| compound | space group | system | method | remark | result |
|---|---|---|---|---|---|
| TiSi2 | P3212 | Ir substituting for Ti, 1 in 9 | rMS-RPBEl | - | mean density of states in a window of roughly ±0.4 eV centred on EF 0.348 states/eV per atom |
| trigonal Y2MgS3 | P-3m1 | neutral interstitial yttrium, 24-atom cell | TM | - | mean density of states in a window of roughly ±0.4 eV centred on EF 0.385 states/eV per atom |
| MnCu2Ga | P4/mmm | Pb substituting for Ga, 1 in 8 | r²SCAN+rVV10 | - | mean density of states in a window of roughly ±0.4 eV centred on EF 0.366 states/eV per atom; spin polarization near EF -4.57 %; cell spin magnetic moment 0.130 μ_B; maximum spin magnetic moment on a single atom 3.681 μ_B |
| orthorhombic ordered TaSi1.5Ge0.5 | Amm2 | - | PBEsol | - | mean density of states in a window of roughly ±0.4 eV centred on EF 0.279 states/eV per atom; highest phonon frequency at q = 0 for the cell used in the calculation 339.0 cm⁻¹; enthalpy of mixing ΔH_mix from the I4/mmm end members TaGe2 and TaSi2 14.17 meV per atom |
| monoclinic Zn12Y | C2/m | magnesium replacing zinc (site 3 of 3), 1 in 24 | HISS | - | mean density of states in a window of roughly ±0.4 eV centred on EF 0.185 states/eV per atom |
| triclinic Cu4Ta5Ge4 | P-1 | niobium replacing tantalum (11-fold site), 1 in 10 | r²SCAN-L | - | mean density of states in a window of roughly ±0.4 eV centred on EF 0.300 states/eV per atom |
| tetragonal AlGa4Pt3La2 | P-4m2 | hafnium replacing lanthanum, 1 in 8 | r2SCAN | - | mean density of states in a window of roughly ±0.4 eV centred on EF 0.507 states/eV per atom |
| hexagonal Sc4SbS3 | P6_3/mmc | - | PBEsol | - | mean density of states in a window of roughly ±0.4 eV centred on EF 0.493 states/eV per atom |
| tetragonal AlCu2Ta | P4mm | gallium replacing aluminum, 1 in 8 | r²SCAN+D3(BJ) | - | mean density of states in a window of roughly ±0.4 eV centred on EF 0.355 states/eV per atom |
| CrP | P-6m2 | - | v2-sregTM | - | mean density of states in a window of roughly ±0.4 eV centred on EF 0.567 states/eV per atom |
| Hf5Al2N3 | R-3m | neutral Al vacancy, 40-atom cell | r²SCAN+SOC | - | mean density of states in a window of roughly ±0.4 eV centred on EF 0.392 states/eV per atom |
| tetragonal Ag3AuY2 | P4mm | - | AM05 | - | mean density of states in a window of roughly ±0.4 eV centred on EF 0.379 states/eV per atom |
| 1T-platinum diselenide | P-3m1 | neutral interstitial oxygen, 27-atom cell | vdW-DF-C09 | - | mean density of states in a window of roughly ±0.4 eV centred on EF 0.215 states/eV per atom |
| tetragonal BiSn3Ni12 | P4/mmm | - | HSE06 | - | mean density of states in a window of roughly ±0.4 eV centred on EF 0.293 states/eV per atom |
| Y3Ag2Al | P4/mmm | Pb substituting for Ag, 1 in 8 | PBEsol | - | mean density of states in a window of roughly ±0.4 eV centred on EF 0.773 states/eV per atom |
| triclinic Zn11IrLa | P-1 | neutral zinc monovacancy (next to 1 Ir, 1 La and 12 Zn), 26-atom cell | HSE12 | - | mean density of states in a window of roughly ±0.4 eV centred on EF 0.286 states/eV per atom |
| hexagonal Zn3Pd2Sc3 | P-62m | neutral interstitial palladium, 24-atom cell | BEEF-vdW | - | mean density of states in a window of roughly ±0.4 eV centred on EF 0.699 states/eV per atom |
| Ta2VSi2 | P4/mbm | Hf substituting for V, 1 in 6 | BEEF-vdW | - | mean density of states in a window of roughly ±0.4 eV centred on EF 0.628 states/eV per atom |
| tetragonal W4Ta | I4/m | neutral tantalum monovacancy, 25-atom cell | HSE06 | - | mean density of states in a window of roughly ±0.4 eV centred on EF 0.434 states/eV per atom |
| orthorhombic In2Zn3Ge3N8 | Cmm2 | neutral zinc monovacancy (2-fold site), 32-atom cell | EV93 | doubtful: the cell, or its vacuum, may be too small for this result | mean density of states in a window of roughly ±0.4 eV centred on EF 0.069 states/eV per atom |
| monoclinic Sr2N2Cl | C2/c | neutral chlorine antisite on the nitrogen site, 30-atom cell | r²SCAN+D3(BJ)-ATM | - | mean density of states in a window of roughly ±0.4 eV centred on EF 0.277 states/eV per atom |
| rhombohedral Ge4C | R-3m | - | vdW-DF3-opt1 | - | mean density of states in a window of roughly ±0.4 eV centred on EF 0.141 states/eV per atom |
| tetragonal Fe2NpSi2 | I4/mmm | copper replacing iron, 1 in 10 | mBEEF | doubtful: the cells may be in different spin or electronic states, so their differences needn't come from the stated change | mean density of states in a window of roughly ±0.4 eV centred on EF 0.941 states/eV per atom; spin polarization near EF 35.59 %; cell spin magnetic moment 12.64 μ_B; maximum spin magnetic moment on a single atom 3.223 μ_B |
| orthorhombic distrontium cuprate | Immm | - | rev-vdW-DF2 | - | mean density of states in a window of roughly ±0.4 eV centred on EF 0.128 states/eV per atom |
| CoAg2Cu | Pmm2 | - | optB88-vdW | - | mean density of states in a window of roughly ±0.4 eV centred on EF 0.906 states/eV per atom; spin polarization near EF -65.68 %; maximum spin magnetic moment on a single atom 1.611 μ_B |
| rhombohedral ordered Ta0.25Nb0.75S2 | R-3m | - | LDA | - | mean density of states in a window of roughly ±0.4 eV centred on EF 0.516 states/eV per atom |
| CaCuO2 | P4/mmm | Sc substituting for Cu, 1 in 8 | r2SCAN | - | mean density of states in a window of roughly ±0.4 eV centred on EF 0.153 states/eV per atom |
| L12 Rh3Ta | - | - | PBEsol | - | mean density of states in a window of roughly ±0.4 eV centred on EF 0.598 states/eV per atom |
| hexagonal MoNb2N3 | P-6m2 | neutral molybdenum monovacancy, 48-atom cell | r2SCAN | - | mean density of states in a window of roughly ±0.4 eV centred on EF 0.313 states/eV per atom |
| tetragonal AlYGe | I4/mmm | lanthanum replacing yttrium, 1 in 10 | LDA | - | mean density of states in a window of roughly ±0.4 eV centred on EF 0.454 states/eV per atom |
| La2Cu4ZnSi3 | C222 | Al substituting for Si (4-fold site), 1 in 9 | HSE06 | - | mean density of states in a window of roughly ±0.4 eV centred on EF 0.345 states/eV per atom |
| tetragonal CuNiTi4 | P4/mmm | - | r²SCAN+rVV10 | - | mean density of states in a window of roughly ±0.4 eV centred on EF 0.705 states/eV per atom |